Task: estimate the r2SCAN result for an O atom (bonded to 3 In and 1 Ga; to 3 In without the defect; 3.60 Å from the defect) at an O vacancy holding one H (charge -1; as H on metal; the missing O was bonded to 2 In and 1 Ga; nearest metals Ga at 1.6 Å, In at 1.9 Å, In at 2.4 Å, In at 3.1 Å and Ga at 3.1 Å) in a-InGaO (In:Ga = 2:1) (remark: such values missed their lab check; a learned potential made the glass; metals trap two of the electrons, and in HSE06 such forms are almost never as stable as charge +1).
Answer: ¹⁷O quadrupolar coupling constant C_Q 2.30 MHz and asymmetry parameter of the nuclear quadrupole interaction 0.69

Task: estimate the rev-vdW-DF2 result for migration of H atoms through the bulk copper lattice (remark: the same calculation in r2SCAN missed its lab check).
Answer: energy of H in the substitutional position above its ground-state configuration there 0.91 eV and energy of H in the interstitial position above its ground-state configuration there 0.00 eV